Ni$_{3}$Co$_{3}$Ru$_{2}$Ta$_{2}$Ti$_{2}$ (No. 160) by HSE12s → density of states within about 0.4 eV of the Fermi level 0.745 states/eV per atom
Nb$_{2}$BaO$_{6}$ (No. 51) by M06-SX → onset of strong absorption (10 per μm) 4.772 eV, reflectance at 589 nm 13.87 %, refractive index at 589 nm 2.187, extinction coefficient at 589 nm 0.000, refractive index at 193 nm 2.498, extinction coefficient at 193 nm 1.305
Ni4MnY2Sb3 (#115) by optB88-vdW+SOC → calculated band gap 0.00 eV
WMg$_{3}$N$_{4}$ (No. 12), biaxial ε$_{∥}$ = +1%, (001) plane by RS-DDH → calculated band gap 3.47 eV